Computed values

formula; space group; case; functional; remark; result
bare, unpassivated (-111) surface of the monoclinic polymorph of ZrO2; -; Cl atom (bonded to 2 Zr of the surface) of reacted Si2Cl6 (split into Cl4Si2 (on O and Zr) and 2 × Cl (on Zr)), θ = 0.75 nm⁻²; PBEsol ΔSCF on r2SCAN+rVV10 geometries; "its lab check passed, but had no case like this; other products may be lower"; BE(Cl 2p3/2) relative to E_vac of the surface prior to adsorption (single-line experimental calibration) 203.33 eV
reaction Mo((CH3)3CN)2(HN(CH3)2)(NH)* → Mo((CH3)3CN)2(NH)* + HN(CH3)2* on Mo/N-terminated β-Mo2N(001); -; -; RPBE//rev-vdW-DF2; -; activation energy from the adsorbed reactant 0.23 eV
near-interface dangling-bond defect on a Si atom bonded to two other Si atoms and one O, in La-doped HfO2/SiO2 on (001) silicon; -; distance from interface 1 0.5 Å, within Si, upper (001) face adjoining SiO2; HSE06; "one site in one model; this method failed its lab check"; "energy of the +1/0 charge transition level above the valence-band maximum of silicon 0.22 eV; (+1/0) charge transition level below the CBM of Si 0.91 eV; +1/0 trap level above the valence band edge of amorphous SiO2 4.14 eV; E_CBM(a-SiO2) − ε(+1/0) 3.33 eV; +1/0 trap level above the valence band edge of amorphous HfO2 2.56 eV; E_CBM(a-HfO2) − ε(+1/0) 3.00 eV"
rutile SnO2; P42/mnm, #136; hafnium substitutional on tin, uncharged defects, mean over crystal directions; HSE06 (partly with r2SCAN force constants) + T-matrix and Boltzmann transport; the same calculation in r2SCAN missed its lab check; "lattice thermal conductivity at 300 K for a defect concentration of 1 × 10¹⁷ cm⁻³ 47.7 W m⁻¹ K⁻¹; lattice component of the thermal conductivity at 300 K with 1 × 10¹⁸ defects per cm³ 47.6 W m⁻¹ K⁻¹; phonon contribution to the thermal conductivity at 300 K with 1 × 10¹⁹ defects per cm³ 46.4 W m⁻¹ K⁻¹; lattice thermal conductivity at 300 K for a defect concentration of 1 × 10²⁰ cm⁻³ 39.2 W m⁻¹ K⁻¹; κ_lat(300 K) at a defect concentration of 1×10²¹ cm⁻³ 23.1 W m⁻¹ K⁻¹"
adsorbed AlCp(N(CH3)2)2 on the Al–Rh-terminated (110) surface of RhAl; -; -; optB88-vdW//rev-vdW-DF2; "the same calculation in rev-vdW-DF2 missed its lab check; some starts fell apart, so it may be short-lived"; "formation energy relative to gas-phase Al(N(CH3)2)2Cp -2.71 eV; formation energy ΔEf with respect to solid aluminum and gaseous CH4, NH3 and H2 6.21 eV"
amorphous SiN:H network in which H makes up 20% of the atoms (Si44N62H26 cell); -; reaction Si-H + H2O → Si-OH + H2 of one molecule with one Si-H bond, one 1.48 Å bond taken as typical, bond lengths at the attacked Si: 1.48 Å to H and 1.74, 1.75, 1.78 Å to N, outgoing H attached to 1 Si; r2SCAN+rVV10; "this method missed its lab check on reaction energies; the glass is a bond-switching model"; net reaction energy (zero at infinitely separated molecule and glass, byproduct evolved as free gas, exothermic negative) -1.16 eV
alpha-quartz SiO2; -; complex formed by an aluminum substitutional on silicon and an aluminum substitutional on silicon, charge -1, spin 1/2, about C1 symmetry, nucleus: Si with 4 O at 1.58 to 1.62 Å, 3.92 Å from the atom with the most spin; PBEsol on HSE06 geometries; the isotropic part lacks core polarization; "²⁹Si a_iso 4.00 MHz; axial component b of the ²⁹Si hyperfine tensor (A∥ = a + 2b) -0.51 MHz"
amorphous In-Ga-Zn oxide (In:Ga:Zn = 2:1:2); -; "O atom (bonded to 2 In and 2 Ga; 2.94 Å from the defect) at an O vacancy holding two H (charge +2; as one H on metal and a hydroxyl; the missing O was bonded to 1 In, 1 Ga and 2 Zn; nearest metals Zn at 1.8 Å, Zn at 2.0 Å, Ga at 2.2 Å, In at 2.9 Å and Zn at 3.3 Å)"; HSE06 on r2SCAN geometries; "such values missed their lab check; a learned potential made the glass; the sign means little, as η is near 1"; ¹⁷O NMR quadrupolar coupling parameter C_Q 1.27 MHz